Computed values

formula; space group; system; theory; remark; substitutional energy [eV]
Ba2Au2Al6Si3; I4mm; point defect Hg_Al (next to 1 Al and 4 Au), substitution level 1/12; DFT-PBEsol; -; 0.73
AcZnPO; P4/nmm; point defect S_P, substitution level 1/8; SevenNet-0 (machine-learned potential); -; -0.70
La2Rh4GaSn3; C222; point defect As_Sn (4-fold site), substitution level 1/9; BEEF-vdW; doubtful: it includes the strain energy of another functional's geometry; -0.77
NaLi2CrO4; I-42m; point defect Ca_Na, substitution level 1/4; AM05; doubtful: it includes the strain energy of another functional's geometry; -2.17
NaO; P63/mmc; point defect N_O, substitution level 1/16; r2SCAN+D3(BJ); -; 3.48
Ca2IrInN; P4/mmm; point defect Pt_Ir, substitution level 1/6; r2SCAN+rVV10; -; 0.10
InGa3As2Sb2; C2; point defect Al_In, substitution level 1/4; MACE-MPA-0 (machine-learned potential); -; -0.28
YRu4Sn6; I-42m; point defect Si_Sn (site 1 of 2), substitution level 1/18; DFT (r2SCAN); -; -0.20
CdIn4P4S; R3m; point defect Ge_In (site 4 of 4), substitution level 1/16; MS1; doubtful: it includes the strain energy of another functional's geometry; 1.30
AgAlSTe; I212121; point defect Br_Te, substitution level 1/8; SCAN; doubtful: it includes the strain energy of another functional's geometry; 0.55
Cd3Hg3S4Te2; P3m1; point defect As_Te (site 1 of 2), substitution level 1/6; TM; doubtful: it includes the strain energy of another functional's geometry; 0.70
CrIr3; Pm-3m; Ru substituting for Cr, 1 in 8; DFT (LDA); doubtful: it includes the strain energy of another functional's geometry; 0.86
BaLaAu2Zn2; P-3m1; point defect In_Zn, substitution level 1/8; AM05; doubtful: it includes the strain energy of another functional's geometry; -0.17
MgZn2S3; Cm; point defect In_Zn, substitution level 1/10; DFT (r2SCAN); -; 1.87
SnSi6C2Ge5; P1; point defect Sb_Ge (site 1 of 5), substitution level 1/10; r2SCAN+SOC; doubtful: it includes the strain energy of another functional's geometry; 1.07
CsCaI3; Cmcm; point defect Se_I (5-fold site), substitution level 1/18; hybrid DFT (HSE06); -; 1.94
Pb4Sn3S4Se3; Cm; Cl substituting for S (site 3 of 4), 1 in 12; DFT-PBEsol; -; -0.21
In2GaP2Sb; I-4m2; Cd substituting for In, 1 in 10; DFT (r2SCAN); -; 0.46
TlCdZrF7; Cmcm; Zn substituting for Cd, 1 in 4; SOGGA11; doubtful: it includes the strain energy of another functional's geometry; 0.59
Ta2VO6; P42/mnm; Si substituting for O (site 1 of 2), 1 in 24; OFR2; "not the ground state; doubtful: it includes the strain energy of another functional's geometry"; 8.10
HgWO4; C2/c; point defect Ga_Hg, substitution level 1/4; DFT (LDA); doubtful: it includes the strain energy of another functional's geometry; -1.26
HfTa2Nb3C6; P3m1; point defect P_C (site 5 of 6), substitution level 1/24; DFT-PBEsol; doubtful; 1.25
MoB; C2/c; point defect Mg_Mo, substitution level 1/14; optB86b-vdW; doubtful: it includes the strain energy of another functional's geometry; 0.99
LiCa2NSe; P4/mmm; C substituting for N, 1 in 8; hybrid DFT (HSE06); -; 4.13